At the GGA-PBEsol level, AuCu3-type MgPd3 (remark: not checked against measurements) shows a product ρλ of resistivity and mean free path (constant mean free path) of 7.56 ×10⁻¹⁶ Ω m².

According to ωB97M-V//ωB97X-D3(BJ), the unimolecular decomposition (SiF3)2O⁻ → F + SiF3OSiF2⁻ in vacuum (parent molecule: hexafluorodisiloxane) (remark: not checked against measurements; the ion is at best metastable) has a dissociation energy at 0 K of 4.09 eV.

At the r2SCAN + defect scattering theory level, Mo vacancy in Mo5Si3 (I4/mcm) (the 16k Mo site) (remark: not checked against measurements) shows a residual resistivity in the dilute limit (averaged over directions) of 49.4 μΩ cm per at.%, a residual resistivity in the dilute limit (along a) of 48.6 μΩ cm per at.% and a residual resistivity in the dilute limit (along c) of 51.1 μΩ cm per at.%.

According to HSE06 ΔSCF on r2SCAN geometries, Bi on the Hf site in m-hafnium dioxide (charge -1, atom: Bi with 7 O at 2.17 to 2.49 Å, part of the defect) (remark: such values missed their lab check, which had only other elements; the frozen core may make Bi's shifts too large) has a core-level Bi 4f binding-energy shift (relative to Bi on Hf's site at charge +1) of -1.68 eV.

According to PBE0-D3(BJ), the gas-phase reaction LaCp2(NH2) → LaCp2 + NH2 (remark: not checked against measurements) has a bond dissociation enthalpy at 298 K of 379.2 kJ/mol and a reaction entropy at 298 K and 1 bar of 122 J/(mol K).

At the ωB97M-V//ωB97X-D3(BJ) level, the gas-phase dissociative electron attachment e⁻ + Ir(N2) → Ir⁻ + N2 (remark: not checked against measurements) shows a thermochemical threshold energy at 0 K of -0.58 eV.

According to r2SCAN+rVV10//rev-vdW-DF2, the reaction Ru(Cp)* → Ru(cyclo[CCHCHCHCH])* + H* on Ru(0001) (remark: the same calculation in rev-vdW-DF2 missed its lab check) has an activation barrier from the adsorbed reactant of 0.98 eV.

At the harmonic transition-state theory on RPBE//rev-vdW-DF2 level, the reaction Mo(N(CH3)2)2* → Mo(CH3NCH2)(N(CH3)2)* + H* on Si-terminated Mo3Si(110) (remark: the barrier may be too low, as DFT didn't follow the whole path) shows a log10 of the forward rate constant in s⁻¹ (200 °C) of 6.3, a log10 of the forward rate constant in s⁻¹ (300 °C) of 7.6, a log10 of the forward rate constant in s⁻¹ (400 °C) of 8.5 and a log10 of the backward rate constant in s⁻¹ (300 °C, per site at unit coverages) of 9.8.

At the PBEsol + non-self-consistent spin-orbit coupling on rescaled r2SCAN geometries level, a freestanding 1.17-nm-thick (110)-oriented thin film of gold (Fm-3m) (8 atomic layers, 300 K, current along [1-10]) (remark: not checked against measurements) shows a ballistic conductance per width (Fermi level shifted by -0.2 eV) of 14.3 G₀/nm, a ballistic conductance per width (Fermi level shifted by -0.1 eV) of 14.2 G₀/nm, a ballistic conductance per width (Fermi level shifted by +0.1 eV) of 14.2 G₀/nm and a ballistic conductance per width (Fermi level shifted by +0.2 eV) of 14.6 G₀/nm.

At the transition-state theory on ωB97M-V//PBE0-D3(BJ) level, the gas-phase reaction SiMe(NMe2)3 + HF → SiF(NMe2)3 + CH4 (remark: not checked against measurements; the barrier from the reactants' complex may be much higher) shows a log10 of the rate per molecule in s⁻¹ under 100 Pa of the co-reactant (200 °C) of -14.4, a log10 of the rate per molecule in s⁻¹ under 100 Pa of the co-reactant (300 °C) of -11.5 and a log10 of the rate per molecule in s⁻¹ under 100 Pa of the co-reactant (400 °C) of -9.5.

According to LAK on r2SCAN geometries, a Zn atom (bonded to 4 O; 2.36 Å from the defect) at interstitial H (charge +1; as a hydroxyl; nearest metals Zn at 2.4 Å, Zn at 2.4 Å, Zn at 2.4 Å, Ga at 2.4 Å and In at 2.7 Å) in low-density non-crystalline InGaZnO4 (mass density 5.53 g/cm³) (remark: such values missed their lab check; a learned potential made the glass) has a quadrupole coupling C_Q of ⁶⁷Zn of 23.5 MHz.

At the rev-vdW-DF2 level, atomic Si adsorbed on Si-terminated CoSi2(111) precovered with 16.1 Si per nm² (1.49 nm² cell) shows a shortest bond from adsorbate Si to surface Si of 2.51 Å.